{"formula": "rhombohedral SrZr(BO3)2", "sg": "R-3", "xc": "DFT-r2SCAN", "calculated VBM–CBM gap [eV]": 5.27}
{"formula": "AlSb", "sg": "F-43m", "case": "(210) surface", "xc": "DFT-r2SCAN", "surface formation energy [J/m²]": 0.87}
{"formula": "monoclinic manganese aluminum silicide (Mn6AlSi)", "sg": "C2/m", "case": "(10-2) surface plane", "xc": "DFT-r2SCAN", "work function Φ [eV]": 4.27}
{"formula": "tetragonal SrCuSeF", "sg": "P4/nmm", "xc": "the study of doping limits (r2SCAN, against HSE06's band edges)", "EC − EF at the n-type doping limit [eV]": 1.682}
{"formula": "triclinic lanthanum magnesium molybdenum oxide (La4MgMo2O12)", "sg": "P-1", "xc": "r2SCAN+U", "atomic volume [Å³ per atom]": 12.6}
{"formula": "Ca3ZnMnO6", "sg": "R-3c", "xc": "DFT-HSE06", "calculated smallest direct gap [eV]": 4.38}
{"formula": "monoclinic lithium tantalum nitride (Li2Ta3N5)", "sg": "C2/m", "xc": "DFT-PBEsol", "shear elastic modulus [GPa]": 173, "elastic modulus [GPa]": 421}
{"formula": "CaMg2As2", "sg": "P-3m1", "xc": "DFT-r2SCAN", "theoretical density [g/cm3]": 3.41, "energy relative to competing phases [meV atom⁻¹]": -107, "E_coh [eV/atom]": 3.39, "lab value": "density 3.4 g/cm³ (Al2CaSi2 type, X-ray density)"}
{"formula": "Ag2HgSnSe2S2", "sg": "P1", "xc": "G0W0@r2SCAN (with r2SCAN's spin-orbit coupling added)", "calculated min. direct gap (G0W0, incl. SOC) [eV]": 0.98, "calculated direct QP gap minus fundamental QP gap (G_0W_0, SOC included) [eV]": 0.00}
{"formula": "tetragonal scandium iridium oxide (Sc2IrO6)", "sg": "P42/mnm", "xc": "DFT-r2SCAN", "formation energy per atom [eV/atom]": -2.42}
{"formula": "orthorhombic Gd-Pd-In compound GdPdIn", "sg": "Pnma", "xc": "DFT-r2SCAN", "theoretical density [g/cm3]": 9.42, "energy relative to competing phases [meV atom⁻¹]": 25, "E_coh [eV/atom]": 4.34, "DOS at the Fermi level [per eV per atom]": 0.45}
{"formula": "monoclinic lutetium tungsten nitride (LuWN3)", "sg": "C2/c", "xc": "DFT-r2SCAN", "hydrogenic donor ionization energy ED [meV]": 129.3, "donor Bohr radius [angstrom]": 3.88, "ε_static (point-charge screening)": 14.6}